Simulation summary

According to AM05, the potassium titanium lead oxide K₈TiPbO₈ (space group P1) has an E_form of -1.80 eV per atom. According to DFT (PBEsol), wurtzite InSb has an E_form of -0.06 eV per atom. Experiment gives InSb (F-43m) a formation enthalpy of -30.5 kJ/mol, or -0.158 eV/atom (298.15 K).